Formula, Space group, Functional, Formation energy [eV/atom]
LiCu2BiS4, I-42m, DFT (PBEsol), -0.41